Sc$_7$Sn$_2$N$_6$ in P6$_3$/mmc by r²SCAN+rVV10 -> cell volume per atom 13.7 Å³/atom
Y$_5$N$_6$ in I4/mmm by DFT (r2SCAN) (remark: the magnetic order is undecided) -> net magnetization 0.09 μB/atom
LiBi$_6$Zr$_6$S$_{19}$Cl$_5$ in Pmn2$_1$, no spin by r²SCAN+rVV10 -> cell volume per atom 24.6 Å³/atom
AlVSiO$_6$ in I$\bar{4}$2d by DFT (r2SCAN) -> shear elastic modulus 13 GPa, E-modulus 37 GPa